r2SCAN+rVV10 run on NbRh3 (space group Pm-3m), (111) slab finished: γ_surf = 2.91 J/m2